Calculated properties

a-SiOCN (11 at.% H, Si40O40N18C10H14 supercell), reaction Si-N + H2S → Si-SH + H-N of one molecule with one Si-N bond, at a typical bond of length 1.74 Å, where the Si under attack has 3 O and 1 N neighbors and the departing N has 1 H and 2 Si, at 107° and 139° to the bond
functional: PBE0-D3(BJ) on r2SCAN+rVV10 geometries
remark: the same calculation in r2SCAN+rVV10 missed its lab check on reaction energies; the glass is a bond-switching model; the attacked bond doesn't fully break
energy of reaction from the separated gas molecule and glass, negative when energetically favored: 1.34 eV